First-principles data

When potassium hexachloroplumbate (P-3m1) is calculated with DFT (PBEsol), the elastic modulus C11 is 28.49 GPa, the elastic modulus C12 is 10.54 GPa, the elastic modulus C13 is 1.63 GPa, the elastic modulus C33 is 8.22 GPa and the elastic modulus C44 is -4.41 GPa.
We ran SevenNet-0 (machine-learned potential) on Au2BiCuIn (P3m1) and found that its elastic modulus C11 is 69.99 GPa, its elastic modulus C12 is 94.56 GPa, its elastic modulus C13 is 63.58 GPa, its elastic modulus C33 is 65.65 GPa and its elastic modulus C44 is -11.44 GPa.
We ran vdW-DF-cx on Br2HK (R-3m) and found that its elastic modulus C11 is 10.08 GPa, its elastic modulus C12 is 10.72 GPa, its elastic modulus C13 is 11.31 GPa, its elastic modulus C33 is 23.84 GPa and its elastic modulus C44 is -1.71 GPa.
When AlCuNb2 (I4/mmm) is calculated with PET-OMAD-S (machine-learned potential) (remark: doubtful: it relaxed to a cell whose proportions differ from the given one's by over 8%), the elastic modulus C11 is 151.7 GPa, the elastic modulus C12 is 164.9 GPa, the elastic modulus C13 is 113.8 GPa, the elastic modulus C33 is 210.4 GPa and the elastic modulus C44 is 101.5 GPa.